Calculated properties

According to rev-vdW-DF2, AgBa₂NaBr₆ in No. 146 (remark: doubtful: it relaxed to a cell whose proportions differ from the given one's by over 8%) has a directionally averaged hole effective mass (harmonic mean) of 2.831 m_e.

At the PBEsol level, ordered In₀.₅Ga₀.₅PO₄ in No. 5 (remark: doubtful) shows a directionally averaged hole effective mass (harmonic mean) of 3.767 m_e.

According to PBEsol+D3(BJ), NaLi2BiBr6 in R-3 has a directionally averaged hole effective mass (harmonic mean) of 1.538 m_e.

According to r2SCAN, AgYBaS₂Te in No. 63 (remark: doubtful) has a directionally averaged hole effective mass (harmonic mean) of 0.483 m_e.